HSE06 run on α-quartz SiO2 [P3221], F on O's site next to a vacancy of Si, charge 0, spin 1/2, about C1 symmetry, nucleus: O with 1 Si at 1.65 Å, with the most spin finished: smallest-magnitude principal value of the ¹⁷O hyperfine tensor = 95.7 MHz, ¹⁷O principal hyperfine coupling constant (middle by magnitude) = 97.6 MHz, principal component of A(¹⁷O) with the largest absolute value = -308 MHz, core contribution to the ¹⁷O Fermi contact term = 113 MHz
PW6B95-D3(BJ)//ωB97X-D3(BJ) run on reactant complex of the gas-phase reaction Al(CH3CH(CH3)O)(CH3)2 + Si(OOH)(OSiH3)3 → Al(OOSi(OSiH3)3)(CH3)2 + CH3CH(CH3)OH, singlet; second reactant: a molecular model of a hydroperoxide; surface modeled: silica (remark: not checked against measurements) finished: enthalpy change from the free reactants at 298 K = -113.6 kJ mol⁻¹
r2SCAN+rVV10 run on normal Ga-O bond near the interface of a-Al₂O₃ on a-In₃GaZn₂O₈, 0.4 Å into the amorphous Al2O3 from interface 1, total charge 0, reaction: Ga-O + HF → Ga-F + H-O (remark: one path at one site in one model; not checked against measurements) finished: forward reaction barrier = 0.24 eV
RPBE on rescaled r2SCAN geometries run on Pd₂Si (dipalladium silicide) [P6̄2m, No. 189] finished: formation energy per atom = -0.66 eV per atom; vs lab value: formation enthalpy -240 kJ/mol (298 K)